Computed values

PBEsol predicts that a neutral In-on-Hf antisite in Hf6InN in R-3 (32-atom cell) has a DOS within ~0.4 eV of E_F of 0.812 states/eV per atom.
PET-OMat-S (machine-learned potential) gives the neutral arsenic vacancy in tetragonal barium magnesium arsenide BaMg₂As₂ in No. 139 (pure-element reservoirs, 45-atom supercell) a formation enthalpy of 2.61 eV.
PBEsol gives the (010) face of monoclinic Nb₄W₃ intermetallic in No. 8 (film 4.8 angstroms in thickness) a surface energy of 3.32 J/m2.
PBEsol gives tetragonal RuPt₄Al₂ intermetallic in No. 107 a DOS within ~0.4 eV of E_F of 0.791 states/eV per atom.
PBEsol predicts that cubic TiTcPtAl intermetallic in No. 216 has a G_VRH of 118.3 GPa, a VRH Young's modulus of 301.7 GPa, an elastic constant C11 of 387.4 GPa, an elastic constant C12 of 142.0 GPa and an elastic constant C44 of 115.4 GPa.
PBEsol gives zinc replacing aluminum in cubic TiMo₆Al intermetallic in No. 200 (substitution level 1/4) a DOS within ~0.4 eV of E_F of 0.639 states/eV per atom.
PBEsol gives monoclinic Ag2 S1 Se5 Ta2 in No. 8 a V/N of 20.2 Å³/atom.
PBEsol gives rhombohedral strontium bismuth iodide Sr₂BiI in No. 166 an orientationally averaged effective hole mass (harmonic average) of 0.330 mₑ, a G_VRH of 13.37 GPa, a VRH Young's modulus of 33.57 GPa, an elastic constant C11 of 44.86 GPa and an elastic constant C12 of 14.97 GPa.
WC predicts that trigonal yttrium gallium germanide YGaGe in No. 156 (remark: doubtful: it includes the strain energy of another functional's geometry) has a formation energy of -0.69 eV atom⁻¹.
HSE06 predicts that germanium replacing oxygen (site 3 of 4) in orthorhombic niobium vanadium oxide NbVO₅ in No. 62 (substitution level 1/20) has an energy of substitution of 4.74 eV.
PBEsol predicts that arsenic replacing scandium in cubic scandium carbide Sc₄C₃ in No. 220 (substitution level 1/16) has an energy of substitution of 2.48 eV.
MS-PBEl predicts that W substituting for V in Hf2VN3 in P-3m1 (1 in 4) (remark: doubtful: it includes the strain energy of another functional's geometry) has an energy of substitution of 2.36 eV.
LDA predicts that a neutral Te vacancy (site 1 of 8) in MgCd5Hg2Te8 in Pm (32-atom cell) (remark: doubtful: the cell isn't fully relaxed) has a DOS within ~0.4 eV of E_F of 0.246 states/eV per atom.
PBEsol+D3(BJ) gives the (110) face of wurtzite-derived Mg₂SbN₃ in No. 36 (film 15.4 angstroms in thickness) (remark: doubtful: it includes the strain energy of another functional's geometry) a surface energy of 2.12 J/m2.
HISS gives the (110) face of tetragonal Mg₂La₃In intermetallic in No. 123 (film 5.5 angstroms in thickness) a DOS within ~0.2 eV of E_F of 0.912 states/eV per atom.
r2SCAN predicts that copper replacing gallium in tetragonal Ga2 S2 Te1 in No. 109 (substitution level 1/16) has a total spin moment per cell of 2 Bohr magnetons and a maximum local spin moment of 0.399 Bohr magnetons.